First-principles data

crystal & case & theory & remark & lg(k$_{fwd}$/s⁻¹) at 200 °C & lg(k$_{fwd}$/s⁻¹) at 300 °C & lg(k$_{fwd}$/s⁻¹) at 400 °C & log10 of the reverse rate constant in s⁻¹ at 300 °C, per site at unit coverages \\
\hline
the reaction H2O2* → 2 OH* on Rh(111) precovered with 1.9 (Cp) per nm² & 1.57 nm² cell & harmonic transition-state theory on optB88-vdW//rev-vdW-DF2 & the same calculation in rev-vdW-DF2 missed its lab check on clean surfaces' barriers & 13.0 & 13.1 & 13.1 & -10.5 \\